atomic Zn adsorbed on Mo(110) | detailed balance with unit sticking on optB88-vdW//rev-vdW-DF2 (remark: the same calculation in rev-vdW-DF2 missed its lab check on binding energies) | common logarithm of the desorption rate coefficient k_des in s⁻¹ at 200 °C: -1.3 | common logarithm of the desorption rate coefficient k_des in s⁻¹ at 300 °C: 1.3 | common logarithm of the desorption rate coefficient k_des in s⁻¹ at 400 °C: 3.1
polar o-HfO2 with 3.12% of the cations replaced by Ba and 1.56% of the O sites left vacant as compensation, (111) film with ε_xx = ε_yy = -1% in the film plane, one Hf31BaO63 SQS supercell, homogeneous reversal via space group Pbcm, O atoms traversing the cation planes | r²SCAN+rVV10 | average anion displacement relative to the cations: 0.648 angstrom | path-averaged dynamical charge of the anion: -2.05 e
diamond cubic silicon, S_Si center, charge +1, spin 1/2, about C3v symmetry, nucleus: Si with 4 Si at 2.36 Å, 5.87 Å from the atom with the most spin, mean of 9 alike | HSE (remark: the isotropic part lacks core polarization) | ²⁹Si A-tensor principal component of least magnitude: -12.4 MHz | ²⁹Si principal hyperfine coupling constant (intermediate in magnitude): -12.5 MHz | ²⁹Si principal hyperfine coupling constant of largest magnitude: -13.7 MHz
amorphous In-Ga-Zn-O (In:Ga:Zn = 3:1:2), O atom (bonded to 3 In at 2.05 to 2.15 Å), pristine, quenched model 5 | r²SCAN (remark: such values missed their lab check; a learned potential made the glass) | nuclear quadrupole coupling constant C_Q of ¹⁷O: 5.62 MHz | electric field gradient asymmetry parameter: 0.49
CH2C(O)CHCCHC(a) → CCHCCHCO(a) + CH2(a) on the iridium (111) surface | harmonic transition-state theory on r²SCAN+rVV10//rev-vdW-DF2 (remark: the same calculation in rev-vdW-DF2 missed its lab check on barriers) | 200 °C forward rate constant, log10(k/s⁻¹): -0.3 | 300 °C forward rate constant, log10(k/s⁻¹): 2.1 | 400 °C forward rate constant, log10(k/s⁻¹): 3.9 | log10 of the reverse rate coefficient in s⁻¹ per surface site at 300 °C, for unit coverages of the reacting species: 3.2
H-free amorphous silicon oxycarbide with 9 at.% C (Si42C10O64 model), one CH4 molecule, TS geometry, bottleneck site of one supercell, within a ring formed by 12 Si, 1 C and 11 O atoms, centred 2.7 Å from the closest atom of the undistorted network, shortest contact H···O = 2.16 Å | r²SCAN+rVV10 (remark: the glass is a bond-switching model) | net molecular charge (Bader): 0.03 e | longest intramolecular bond length: 1.092 angstrom | largest atomic displacement u_max (glass atoms only): 0.19 angstrom | strain energy E_strain of the host glass: 0.05 eV
gaseous trimethylantimony (SbMe3), Sb atom (bonded to 3 C), isolated molecule | r²SCAN+rVV10 | bond distance R(Sb–C): 2.16 angstrom
amorphous InGaZnO4 with 6.9 OH per nm², reaction Ru(tmm)(CO)3 → Ru(tmm)(CO)2* + CO (Ru(tmm)(CO)3 = tricarbonyl(trimethylenemethane)ruthenium) at a full inhibitor layer of butanethiol (bound by BuSH + OH* → C4H9S* + H2O; 5.2 per nm²), less one molecule per cell,, 1.16 nm² cell, gas at 10 Pa | transition-state theory on r²SCAN+rVV10 (remark: not checked against measurements; a higher saddle may lie on the way; no saddle was found; one patch of a glass that a learned potential made; the products lie above the transition state; the slab has a lower form; with estimated vibrations) | log10(net TOF / s⁻¹) at 150 °C, without competing reactions: -30.1 | log10(net TOF / s⁻¹) at 250 °C, without competing reactions: -24.4 | log10(net TOF / s⁻¹) at 350 °C, without competing reactions: -20.5